Calculated properties

Calculations on NaIF2 (space group P63/mmc) with GGA-PBEsol yield a formation energy of -1.8 eV/atom.

Calculations on KRbMg₂Ag₂Te₄ (space group C222) with GGA-PBEsol yield an electron effective mass of 0.16 m_e.